First-principles data

## SrPtNi in Imma, no. 74
r2SCAN results
remark: without LO-TO splitting
highest-frequency Γ mode without LO–TO splitting: 192 cm-1